DFT results

According to DFT (r2SCAN), BaPt2Ga (Pmmn) has a unscreened plasma energy of free electrons of 4.20 eV, a least unscreened plasma energy over polarisations of 1.46 eV, a lowest plasmon of 22.99 eV, a plasmonic quality −ε1/ε2 at 633 nm of 0.30, a sunlight absorbed by an opaque piece of 45 % and a daylight through a 10 nm film of 35 %.
At the DFT (r2SCAN) level, GdAg2 (I4/mmm) shows a unscreened plasma energy of free electrons of 4.00 eV, a lowest plasmon of 10.52 eV, a plasmonic quality −ε1/ε2 at 633 nm of 0.00, a sunlight absorbed by an opaque piece of 47 %, a daylight through a 10 nm film of 26 % and a mean interband ε2 from 800 to 2500 nm of 18.
According to DFT (r2SCAN), Mg4RhPtGe2 (P-6m2) has a unscreened plasma energy of free electrons of 4.57 eV, a least unscreened plasma energy over polarisations of 0.90 eV, a lowest plasmon of 15.31 eV, a sunlight absorbed by an opaque piece of 47 %, a daylight through a 10 nm film of 30 % and a width of hyperbolic range of 0.37 eV.
At the DFT (r2SCAN) level, Ti4Ni15Sb (P4/mmm) shows a unscreened plasma energy of free electrons of 1.85 eV, a least unscreened plasma energy over polarisations of 0.58 eV, a lowest plasmon of 14.95 eV, a plasmonic quality −ε1/ε2 at 633 nm of 0.08, a sunlight absorbed by an opaque piece of 37 % and a daylight through a 10 nm film of 11 %.
According to r2SCAN+rVV10, Y5SbSe5 (C2/m) has a unscreened plasma energy of free electrons of 3.62 eV, a least unscreened plasma energy over polarisations of 3.11 eV, a lowest plasmon of 1.49 eV, a width of clear window above plasmon of 0.54 eV, a sunlight absorbed by an opaque piece of 64 % and a daylight through a 10 nm film of 78 %.
At the DFT (r2SCAN) level, MnPd4PtP (P4/mmm) shows a unscreened plasma energy of free electrons of 4.51 eV, a least unscreened plasma energy over polarisations of 4.37 eV, a plasmonic quality −ε1/ε2 at 633 nm of 0.05, a sunlight absorbed by an opaque piece of 41 %, a daylight through a 10 nm film of 19 % and a width of hyperbolic range of 0.00 eV.
According to DFT (r2SCAN), Mg4Au3 (R-3m) has a unscreened plasma energy of free electrons of 5.73 eV, a least unscreened plasma energy over polarisations of 4.61 eV, a lowest plasmon of 8.44 eV, a plasmonic quality −ε1/ε2 at 633 nm of 0.84, a sunlight absorbed by an opaque piece of 25 % and a daylight through a 10 nm film of 21 %.
At the DFT (r2SCAN) level, InGa2Ge (R-3m) shows a unscreened plasma energy of free electrons of 8.79 eV, a least unscreened plasma energy over polarisations of 8.44 eV, a lowest plasmon of 13.40 eV, a plasmonic quality −ε1/ε2 at 633 nm of 0.94, a sunlight absorbed by an opaque piece of 17 % and a daylight through a 10 nm film of 10 %.
At the DFT (r2SCAN) level, CsPdHg3 (Pm-3m) shows a unscreened plasma energy of free electrons of 4.65 eV, a plasmonic quality −ε1/ε2 at 633 nm of 0.33, a sunlight absorbed by an opaque piece of 43 %, a daylight through a 10 nm film of 55 % and a mean interband ε2 from 800 to 2500 nm of 12.
At the DFT (r2SCAN) level, Au7In2Ge2 (C2/m) shows a unscreened plasma energy of free electrons of 5.02 eV, a least unscreened plasma energy over polarisations of 4.57 eV, a lowest plasmon of 11.16 eV, a plasmonic quality −ε1/ε2 at 633 nm of 0.66, a sunlight absorbed by an opaque piece of 27 % and a daylight through a 10 nm film of 17 %.
At the DFT (r2SCAN) level, HfTiPt2 (Amm2) shows a unscreened plasma energy of free electrons of 3.50 eV, a least unscreened plasma energy over polarisations of 2.71 eV, a lowest plasmon of 13.14 eV, a plasmonic quality −ε1/ε2 at 633 nm of 0.06, a sunlight absorbed by an opaque piece of 43 % and a daylight through a 10 nm film of 24 %.
At the DFT (r2SCAN) level, BaNi5Sb3 (Cmcm) shows a unscreened plasma energy of free electrons of 2.78 eV, a least unscreened plasma energy over polarisations of 2.10 eV, a lowest plasmon of 13.37 eV, a plasmonic quality −ε1/ε2 at 633 nm of 0.37, a sunlight absorbed by an opaque piece of 44 % and a daylight through a 10 nm film of 39 %.
According to DFT (r2SCAN), Mg5Au2 (Ibam) has a unscreened plasma energy of free electrons of 6.63 eV, a least unscreened plasma energy over polarisations of 6.37 eV, a lowest plasmon of 9.80 eV, a plasmonic quality −ε1/ε2 at 633 nm of 0.93, a sunlight absorbed by an opaque piece of 20 % and a daylight through a 10 nm film of 23 %.
According to DFT (r2SCAN), CaIr2Sb2 (P4/nmm) has a unscreened plasma energy of free electrons of 3.80 eV, a least unscreened plasma energy over polarisations of 2.40 eV, a lowest plasmon of 17.32 eV, a plasmonic quality −ε1/ε2 at 633 nm of 0.29, a sunlight absorbed by an opaque piece of 46 % and a daylight through a 10 nm film of 40 %.
According to DFT (r2SCAN), MgAu3Zn2 (Cmmm) has a unscreened plasma energy of free electrons of 7.89 eV, a least unscreened plasma energy over polarisations of 7.62 eV, a plasmonic quality −ε1/ε2 at 633 nm of 0.75, a sunlight absorbed by an opaque piece of 19 %, a daylight through a 10 nm film of 17 % and a width of hyperbolic range of 0.00 eV.
According to DFT (r2SCAN), Ag2ZnGaS4 (I-4) has a unscreened plasma energy of free electrons of 2.09 eV, a least unscreened plasma energy over polarisations of 1.95 eV, a lowest plasmon of 1.39 eV, a width of clear window above plasmon of 0.00 eV, a sunlight absorbed by an opaque piece of 77 % and a daylight through a 10 nm film of 89 %.
At the DFT (r2SCAN) level, Sc8CO3S3 (R-3m) shows a unscreened plasma energy of free electrons of 2.33 eV, a least unscreened plasma energy over polarisations of 1.96 eV, a lowest plasmon of 16.19 eV, a plasmonic quality −ε1/ε2 at 633 nm of 0.40, a sunlight absorbed by an opaque piece of 47 % and a daylight through a 10 nm film of 51 %.
At the DFT (r2SCAN) level, Zn3Al9S16 (R3m) shows a unscreened plasma energy of free electrons of 2.17 eV, a least unscreened plasma energy over polarisations of 1.76 eV, a lowest plasmon of 1.05 eV, a width of clear window above plasmon of 3.40 eV, a sunlight absorbed by an opaque piece of 79 % and a daylight through a 10 nm film of 93 %.
According to DFT (r2SCAN), SrAg2Al (P6_3/mmc) has a unscreened plasma energy of free electrons of 6.03 eV, a least unscreened plasma energy over polarisations of 3.15 eV, a lowest plasmon of 3.22 eV, a width of clear window above plasmon of 0.00 eV, a plasmonic quality −ε1/ε2 at 633 nm of 0.74 and a sunlight absorbed by an opaque piece of 31 %.
According to DFT (r2SCAN), TmRuB2 (Pnma) has a unscreened plasma energy of free electrons of 2.26 eV, a least unscreened plasma energy over polarisations of 2.17 eV, a sunlight absorbed by an opaque piece of 50 %, a daylight through a 10 nm film of 23 % and a mean interband ε2 from 800 to 2500 nm of 23.
According to r2SCAN+rVV10, La2NiSe (Cmcm) has a unscreened plasma energy of free electrons of 2.56 eV, a least unscreened plasma energy over polarisations of 1.34 eV, a lowest plasmon of 11.65 eV, a plasmonic quality −ε1/ε2 at 633 nm of 0.07, a sunlight absorbed by an opaque piece of 46 % and a daylight through a 10 nm film of 41 %.
At the DFT (r2SCAN) level, Pt2ZrSi (Cmcm) shows a unscreened plasma energy of free electrons of 3.57 eV, a least unscreened plasma energy over polarisations of 2.54 eV, a lowest plasmon of 19.64 eV, a sunlight absorbed by an opaque piece of 50 %, a daylight through a 10 nm film of 17 % and a width of hyperbolic range of 0.00 eV.
At the DFT (r2SCAN) level, SrMgAg4Zn2 (R-3m) shows a unscreened plasma energy of free electrons of 6.61 eV, a least unscreened plasma energy over polarisations of 4.88 eV, a lowest plasmon of 8.12 eV, a plasmonic quality −ε1/ε2 at 633 nm of 1.8, a sunlight absorbed by an opaque piece of 19 % and a daylight through a 10 nm film of 43 %.
According to DFT (r2SCAN), Mg4Ir2InGe (P-6m2) has a unscreened plasma energy of free electrons of 4.80 eV, a least unscreened plasma energy over polarisations of 3.07 eV, a lowest plasmon of 14.20 eV, a plasmonic quality −ε1/ε2 at 633 nm of 0.22, a sunlight absorbed by an opaque piece of 45 % and a daylight through a 10 nm film of 36 %.